First-principles data

Tl2Pt5S6 (space group P21/c) / r²SCAN with spin–orbit coupling / spin splitting of the valence band: 0.00 meV / valence-band spin-splitting constant: 0.00 eV Å / magnitude of the conduction-band spin splitting: 0.00 meV / spin-splitting strength α in the conduction band: 0.00 eV Å
ordered Rb0.4K0.6Br (space group C2/m) / r²SCAN with spin–orbit coupling / spin splitting of the valence band: 0.00 meV / valence-band spin-splitting constant: 0.00 eV Å / magnitude of the conduction-band spin splitting: 0.00 meV / spin-splitting strength α in the conduction band: 0.00 eV Å
BaCaGe (space group P4/nmm) / r²SCAN with spin–orbit coupling / spin splitting of the valence band: 0.00 meV / valence-band spin-splitting constant: 0.00 eV Å / magnitude of the conduction-band spin splitting: 0.00 meV / spin-splitting strength α in the conduction band: 0.00 eV Å
Na2BaTa2O7 (space group I4/mmm) / r²SCAN with spin–orbit coupling / spin splitting of the valence band: 0.00 meV / valence-band spin-splitting constant: 0.00 eV Å / magnitude of the conduction-band spin splitting: 0.00 meV / spin-splitting strength α in the conduction band: 0.00 eV Å
C11H11NO6 (space group P-1) / r²SCAN with spin–orbit coupling / spin splitting of the valence band: 0.00 meV / valence-band spin-splitting constant: 0.00 eV Å / magnitude of the conduction-band spin splitting: 0.00 meV / spin-splitting strength α in the conduction band: 0.00 eV Å
Cd6SnO8 (space group Fm-3m) / r²SCAN with spin–orbit coupling / spin splitting of the valence band: 0.00 meV / valence-band spin-splitting constant: 0.00 eV Å / magnitude of the conduction-band spin splitting: 0.00 meV / spin-splitting strength α in the conduction band: 0.00 eV Å
KLiZrO3 (space group Cmcm) / r²SCAN with spin–orbit coupling / spin splitting of the valence band: 0.00 meV / valence-band spin-splitting constant: 0.00 eV Å / magnitude of the conduction-band spin splitting: 0.00 meV / spin-splitting strength α in the conduction band: 0.00 eV Å
CoGaSe3 (space group Pnma) / r²SCAN with spin–orbit coupling / spin splitting of the valence band: 0.00 meV / valence-band spin-splitting constant: 0.00 eV Å / magnitude of the conduction-band spin splitting: 0.00 meV / spin-splitting strength α in the conduction band: 0.00 eV Å
Zn2Ni3O8 (space group C2/m) / r²SCAN with spin–orbit coupling / spin splitting of the valence band: 0.00 meV / valence-band spin-splitting constant: 0.00 eV Å / magnitude of the conduction-band spin splitting: 0.00 meV / spin-splitting strength α in the conduction band: 0.00 eV Å
Li6CaCeO6 (space group P-31c) / r²SCAN with spin–orbit coupling / spin splitting of the valence band: 0.00 meV / valence-band spin-splitting constant: 0.00 eV Å / magnitude of the conduction-band spin splitting: 0.00 meV / spin-splitting strength α in the conduction band: 0.00 eV Å
TiSiTe6 (space group C2/m) / r²SCAN with spin–orbit coupling / spin splitting of the valence band: 0.00 meV / valence-band spin-splitting constant: 0.00 eV Å / magnitude of the conduction-band spin splitting: 0.00 meV / spin-splitting strength α in the conduction band: 0.00 eV Å
C30H28N2O14Zn3 (space group P-1) / r²SCAN with spin–orbit coupling / spin splitting of the valence band: 0.00 meV / valence-band spin-splitting constant: 0.00 eV Å / magnitude of the conduction-band spin splitting: 0.00 meV / spin-splitting strength α in the conduction band: 0.00 eV Å
C16H14N2O4Zn (space group P-1) / r²SCAN with spin–orbit coupling / spin splitting of the valence band: 0.00 meV / valence-band spin-splitting constant: 0.00 eV Å / magnitude of the conduction-band spin splitting: 0.00 meV / spin-splitting strength α in the conduction band: 0.00 eV Å
NaCa2GaF8 (space group Cmmm) / r²SCAN with spin–orbit coupling / spin splitting of the valence band: 0.00 meV / valence-band spin-splitting constant: 0.00 eV Å / magnitude of the conduction-band spin splitting: 0.00 meV / spin-splitting strength α in the conduction band: 0.00 eV Å
Rb2AgLuF6 (space group Fm-3m) / r²SCAN with spin–orbit coupling / spin splitting of the valence band: 0.00 meV / valence-band spin-splitting constant: 0.00 eV Å / magnitude of the conduction-band spin splitting: 0.00 meV / spin-splitting strength α in the conduction band: 0.00 eV Å
SbHCl6 (space group P-1) / r²SCAN with spin–orbit coupling / spin splitting of the valence band: 0.00 meV / valence-band spin-splitting constant: 0.00 eV Å / magnitude of the conduction-band spin splitting: 0.00 meV / spin-splitting strength α in the conduction band: 0.00 eV Å